First-principles data

1. monoclinic RhGeTe (P21): r2SCAN meta-GGA calculated energy gap 0.22 eV
2. triclinic C26H22CuN4O10 (P-1): r²SCAN+rVV10 shear modulus G 5.6 GPa, Young's modulus of elasticity 14.8 GPa, Poisson's coefficient ν 0.32, D_calc 1.68 g/cm3, bulk modulus (K) 12.0 GPa, universal anisotropy factor AU 4.2
3. tetragonal Ti2WIn (P4/mmm): r2SCAN meta-GGA shear modulus G 71.1 GPa, Young's modulus of elasticity 183 GPa, Poisson's coefficient ν 0.29, D_calc 9.41 g/cm3, bulk modulus (K) 144 GPa, universal anisotropy factor AU 0.19
4. rhombohedral SrZn3(CO3)4 (R32): r2SCAN meta-GGA average net Bader charge per Sr atom 1.68 e, average net Bader charge per Zn atom 1.47 e, average net Bader charge per C atom 2.38 e, average net Bader charge per O atom -1.30 e
5. orthorhombic YScGa (Pnma): r2SCAN meta-GGA Drude plasma energy ħΩ_p 2.06 eV, rms Fermi velocity ⟨v_F²⟩^(1/2) 2.67 ×10⁵ m/s, interconnect figure of merit ρλ 33.0 ×10⁻¹⁶ Ω m², minimum unscreened plasma frequency 1.61 eV, largest principal plasma frequency 2.67 eV, product of bulk resistivity and mean free path (ρ0λ) along the optimal axis 20.6 ×10⁻¹⁶ Ω m²
6. orthorhombic Li2ZnRhF8 (Cmmm): r2SCAN meta-GGA ΔEf -2.43 eV atom⁻¹
7. orthorhombic TiNbP (Pnma): r2SCAN meta-GGA ε″ (interband, 3 eV) 17, ε″ (interband, 5 eV) 9.4
8. Ti2Fe3As2 (R3m): r2SCAN meta-GGA electronic band gap at the r2SCAN level without SOC 0.97 eV